Simulation summary

r2SCAN+U gives MgFeCrO4 in Imma a crystallographic density D_x of 4.39 g/cc and a signed distance to the hull of all other phases (positive above) of 21 meV/atom. HSE06 with spin-orbit coupling predicts that SnAuHgCuTe₄ in I4̄, #82 has an energy gap E_g from HSE06 with spin-orbit interaction of 0.00 eV and an E_inv (HSE06, negative for inverted bands) of -0.29 eV.